First-principles data

monoclinic Sr11CaGdBi11Cu12S36 (space group Pm, #6) by r2SCAN → density 5.49 g/cm³, energy above competing phases 23 meV/atom, cohesive energy 3.95 eV/atom
cubic LiFe5O8 (space group P4_332, #212) by r²SCAN+U → largest atomic moment 3.92 μB, magnetisation 0.40 T, lead of parallel spins over the best other order -265 meV per magnetic atom; vs experiment: saturation magnetisation 0.39 T (saturation)
rhombohedral K4AgBiTe (space group R3m, #160), neutral silver monovacancy (V_Ag), Ag-rich by r²SCAN+rVV10 → formation energy 0.55 eV
trigonal Ni6Al2O9 (space group P-31m, #162) by r²SCAN+U → formation energy -1.81 eV per atom
orthorhombic WSiO5 (space group Pna2_1, #33) by r2SCAN → formation energy -2.56 eV per atom
rhombohedral Ca2ScTaO6 (space group R3, #146) by r²SCAN, of the electrons alone, at long wavelengths → birefringence 0.035, refractive index 2.051
ZnSBr2 (space group C2) by HSE06 → calculated band gap 3.51 eV
trigonal Mg32TeSe25S6 (space group P3m1, #156) by HSE06 → calculated band gap 3.69 eV
monoclinic Os4ZnAl6Si (space group C2, #5) by DD-r²SCANH with spin-orbit coupling → excess of the least direct gap over the band gap by DD-r2SCANH 0.27 eV
hexagonal BaTm2O4 (space group P-6, #174) by r2SCAN → formation energy -3.63 eV per atom
orthorhombic MgRuB2 (space group Pnma, #62) by r2SCAN → bulk modulus 188 GPa
orthorhombic Ba12Zn11Zr2SnS28 (space group Fmm2, #42) by HSEsol → calculated band gap 1.84 eV
Li5NbO5 (space group C2/m) by HSE06 → calculated least direct gap 4.77 eV
orthorhombic RbScF4 (space group Cmcm, #63) by HSE06 → calculated band gap 8.69 eV
rhombohedral TiV2ZnC2 (space group R-3m, #166) by r2SCAN → volume 11.4 Å³ per atom
tetragonal Sr11Pb4Ti10O35 (space group I4, #79) by HSE06 → calculated band gap with spin-orbit coupling 2.91 eV
hexagonal Nb3Fe3Al2 (space group P6_3/mmc, #194) by r2SCAN → density 7.08 g/cm³, energy above competing phases 44 meV/atom, cohesive energy 5.27 eV/atom, states at Fermi level 0.75 per eV per atom
hexagonal Mn9Fe11Ge12 (space group P-62m, #189) by r2SCAN → volume 13.5 Å³ per atom
hexagonal Mg5Ag (space group P-6m2, #187) by r2SCAN → shear modulus 33 GPa, Young's modulus 79 GPa
NaSr2Mg2O2F5 (space group I4/mmm), neutral F vacancy by r²SCAN+rVV10 → energy of a vacancy of the most electronegative element 6.97 eV, change of the net moment by a vacancy 1 μB
Rh2CuGa4 (space group R3m), (01-12) surface by r2SCAN → surface energy 1.23 J/m²
orthorhombic Dy6Ni16Si7 (space group Pmm2, #25) by r2SCAN → volume 14.7 Å³ per atom
rhombohedral ScNi3(11-20) surface (space group R-3m, #166) by r2SCAN → surface energy 2.17 J/m²
cubic TiAuIn (space group F-43m, #216) by HSE06 → calculated least direct gap 1.16 eV, calculated band gap with spin-orbit coupling 0.67 eV